{"formula": "amorphous SiO2 surface bearing 4.1 OH groups per nm²", "case": "reaction O-H* + Mo(PhEt)2 → O-Mo(PhEt)(PhEt·H)* (Mo(PhEt)2 = bis(ethylbenzene)molybdenum) at a full inhibitor layer of trimethoxy(propyl)silane (bound by Si(nPr)(OMe)3 + H* → SiC5H13O2* + CH4O; 2.8 per nm²), 1.45 nm² cell, gas at 10 Pa", "xc": "transition-state theory on optB88-vdW//r²SCAN+rVV10", "remark": "not checked against measurements; an unconfirmed saddle; one patch of a glass that a learned potential made; the product can fall back, so it assumes a further step that takes 1 s; the slab has a lower form; with estimated vibrations", "log10 of the net rate per site in s⁻¹ at 150 °C, ignoring competing reactions": -40.9, "log10 of the net rate per site in s⁻¹ at 250 °C, ignoring competing reactions": -36.1, "log10 of the net rate per site in s⁻¹ at 350 °C, ignoring competing reactions": -32.8}
{"formula": "bare W(110)", "case": "reaction WCl5 → WCl4* + Cl*, 1.13 nm² cell, gas at 10 Pa", "xc": "transition-state theory on r²SCAN+rVV10", "remark": "this method missed its lab check on sticking probabilities; a lower, reacted state exists; an upper limit; no saddle was found", "log10 of the net rate per site in s⁻¹ at 150 °C, ignoring competing reactions": 4.1, "log10 of the net rate per site in s⁻¹ at 250 °C, ignoring competing reactions": 4.1, "log10 of the net rate per site in s⁻¹ at 350 °C, ignoring competing reactions": 4.0, "log10 of the net rate per site in s⁻¹ at 450 °C, ignoring competing reactions": 4.0}
{"formula": "bare Cu(111)", "case": "reaction RuO4 → RuO3* + O* at a full inhibitor layer of acetylacetone (enol) (bound by Hacac → C5H7O2* + ½ H2; 2.7 per nm²), less one molecule per cell,, 1.48 nm² cell, gas at 10 Pa", "xc": "transition-state theory on r²SCAN+rVV10", "remark": "not checked against measurements; the product can fall back, so it assumes a further step that takes 1 s; with estimated vibrations", "log10 of the net rate per site in s⁻¹ at 150 °C, ignoring competing reactions": -6.1, "log10 of the net rate per site in s⁻¹ at 250 °C, ignoring competing reactions": -4.8, "log10 of the net rate per site in s⁻¹ at 350 °C, ignoring competing reactions": -3.9}
{"formula": "clean (110) surface of molybdenum", "case": "reaction MoCl5 → MoCl4* + Cl* at a full inhibitor layer of HCOOH (bound by HCOOH → CHO2* + ½ H2; 7.2 per nm²), less one molecule per cell,, 1.54 nm² cell, gas at 10 Pa", "xc": "transition-state theory on r²SCAN+rVV10", "remark": "not checked against measurements; a product has no bond to the surface, and might desorb; from a constrained structure, not a true saddle; the inhibitors move aside, over an unknown barrier; the product can fall back, so it assumes a further step that takes 1 s; with estimated vibrations", "log10 of the net rate per site in s⁻¹ at 250 °C, ignoring competing reactions": -7.1, "log10 of the net rate per site in s⁻¹ at 400 °C, ignoring competing reactions": -5.5, "log10 of the net rate per site in s⁻¹ at 550 °C, ignoring competing reactions": -4.5}
{"formula": "clean (0001) surface of ruthenium", "case": "reaction [C2H3O2]* + AlMe3 → Me* + [C2H3O2]AlMe2* (AlMe3 = trimethylaluminium) at a full inhibitor layer of acetic acid (bound by AcOH → C2H3O2* + ½ H2; 7.6 per nm²), 1.57 nm² cell, gas at 10 Pa", "xc": "transition-state theory on rev-vdW-DF2//r²SCAN+rVV10", "remark": "not checked against measurements; a chelated product may be lower; the product can fall back, so it assumes a further step that takes 1 s; with estimated vibrations", "log10 of the net rate per site in s⁻¹ at 150 °C, ignoring competing reactions": -14.3, "log10 of the net rate per site in s⁻¹ at 250 °C, ignoring competing reactions": -11.8, "log10 of the net rate per site in s⁻¹ at 350 °C, ignoring competing reactions": -10.1}
{"formula": "β-Si3N4(0001) with surface group densities of 6.0 nm⁻² (OH) and 6.0 nm⁻² (NH)", "case": "reaction O-H* + Hf(MeCp)2Me2 → O-Hf(MeCp)Me2* + MeCpH (Hf(MeCp)2Me2 = dimethylbis(methylcyclopentadienyl)hafnium), 1.50 nm² cell, gas at 10 Pa", "xc": "transition-state theory on r²SCAN+rVV10", "remark": "this method missed its lab check on sticking probabilities; a lower path may exist; the slab has a lower form; with estimated vibrations", "log10 of the net rate per site in s⁻¹ at 150 °C, ignoring competing reactions": -13.5, "log10 of the net rate per site in s⁻¹ at 250 °C, ignoring competing reactions": -11.2, "log10 of the net rate per site in s⁻¹ at 350 °C, ignoring competing reactions": -9.7, "log10 of the net rate per site in s⁻¹ at 450 °C, ignoring competing reactions": -8.6}
{"formula": "clean TiN(100) surface", "case": "reaction C6H9* + H2 → hexyne + H* at a full inhibitor layer of 3-hexyne (bound by hexyne → C6H9* + ½ H2; 2.8 per nm²), 1.78 nm² cell, gas at 10 Pa", "xc": "transition-state theory on r²SCAN+rVV10", "remark": "this method missed its lab check on layers' densities and losses; the loss may only thin the layer", "log10 of the net rate per site in s⁻¹ at 150 °C, ignoring competing reactions": -3.1, "log10 of the net rate per site in s⁻¹ at 250 °C, ignoring competing reactions": -2.0, "log10 of the net rate per site in s⁻¹ at 350 °C, ignoring competing reactions": -1.3, "log10 of the net rate per site in s⁻¹ at 450 °C, ignoring competing reactions": -0.7}
{"formula": "amorphous HfO2 surface bearing 6.7 OH groups per nm²", "case": "reaction [C5H7O2]* + Hf(OtBu)4 → OtBu* + [C5H7O2]Hf(OtBu)3* (Hf(OtBu)4 = tetrakis(tert-butoxo)hafnium) at a full inhibitor layer of acetylacetone (enol) (bound by Hacac + OH* → C5H7O2* + H2O; 3.3 per nm²), 1.19 nm² cell, gas at 10 Pa", "xc": "transition-state theory on HSE06-D3(BJ)//r²SCAN+rVV10", "remark": "not checked against measurements; a higher saddle may lie on the way; a product has no bond to the surface, and might desorb; an unconfirmed saddle; crowded by its periodic images; one patch of a glass that a learned potential made; with estimated vibrations", "log10 of the net rate per site in s⁻¹ at 150 °C, ignoring competing reactions": -39.5, "log10 of the net rate per site in s⁻¹ at 250 °C, ignoring competing reactions": -33.5, "log10 of the net rate per site in s⁻¹ at 350 °C, ignoring competing reactions": -29.5}
{"formula": "amorphous Al2O3 with 7.2 OH per nm², carrying the product of O-H* + Mo(NMe2)4 → O-Mo(NMe2)3* + HNMe2", "case": "reaction Mo(NMe2)3* + H2 → MoH(NMe2)2* + HNMe2, 1.11 nm² cell, gas at 10 Pa", "xc": "transition-state theory on HSE06-D3(BJ)//r²SCAN+rVV10", "remark": "not checked against measurements; a spin crossing wasn't calculated; a structure isn't fully relaxed; its electronic state is in doubt; one patch of a glass that a learned potential made; the path was followed in a higher electronic state; the precursor's own reaction is doubtful; the slab has a lower form", "log10 of the net rate per site in s⁻¹ at 150 °C, ignoring competing reactions": -5.4, "log10 of the net rate per site in s⁻¹ at 250 °C, ignoring competing reactions": -3.8, "log10 of the net rate per site in s⁻¹ at 350 °C, ignoring competing reactions": -2.8, "log10 of the net rate per site in s⁻¹ at 450 °C, ignoring competing reactions": -2.0}
{"formula": "amorphous WO3 with 4.1 OH per nm² (a model of tungsten's native oxide)", "case": "reaction Ru(EtCp)2 → Ru(EtCp)* + EtCp* (Ru(EtCp)2 = bis(ethylcyclopentadienyl)ruthenium), 1.46 nm² cell, gas at 10 Pa", "xc": "transition-state theory on rev-vdW-DF2//r²SCAN+rVV10", "remark": "this method missed its lab check on sticking probabilities; a higher saddle may lie on the way; one patch of a glass that a learned potential made; the product can fall back, so it assumes a further step that takes 1 s; the saddle covers only part of the step; with estimated vibrations", "log10 of the net rate per site in s⁻¹ at 150 °C, ignoring competing reactions": -24.8, "log10 of the net rate per site in s⁻¹ at 250 °C, ignoring competing reactions": -22.8, "log10 of the net rate per site in s⁻¹ at 350 °C, ignoring competing reactions": -21.4, "log10 of the net rate per site in s⁻¹ at 450 °C, ignoring competing reactions": -20.4}
{"formula": "Cu2O(100) with 5.6 bridging OH per nm² (a model of copper's native oxide)", "case": "reaction Hf(NMe2)4 → Hf(NMe2)3* + NMe2* (Hf(NMe2)4 = tetrakis(dimethylamido)hafnium) at a full inhibitor layer of bis(dimethylamino)dimethylsilane (bound by SiMe2(NMe2)2 + H* → SiC4H12N* + C2H7N; 1.4 per nm²), less one molecule per cell,, 1.43 nm² cell, gas at 10 Pa", "xc": "transition-state theory on rev-vdW-DF2//r²SCAN+rVV10", "remark": "not checked against measurements; from a constrained structure, not a true saddle; in the adsorbed product the ligand only bridges to the surface; the product can fall back, so it assumes a further step that takes 1 s; with estimated vibrations", "log10 of the net rate per site in s⁻¹ at 150 °C, ignoring competing reactions": -6.7, "log10 of the net rate per site in s⁻¹ at 250 °C, ignoring competing reactions": -8.9, "log10 of the net rate per site in s⁻¹ at 350 °C, ignoring competing reactions": -10.4}